Q: What does r2SCAN give for TlHf2C MAX phase?
A: The elastic modulus c11 is 292 GPa, the elastic modulus c12 is 72.6 GPa, the elastic modulus c13 is 65.9 GPa, the elastic modulus c33 is 253 GPa and the elastic modulus c44 is 75.7 GPa.

Task: estimate the r2SCAN result for Dy2GeO5 [C2/c, no. 15].
Answer: elastic modulus c44 48.9 GPa, elastic modulus c55 72.5 GPa, elastic modulus c66 44.7 GPa, elastic modulus c15 -11.7 GPa, elastic modulus c25 -3.7 GPa and elastic modulus c35 22.0 GPa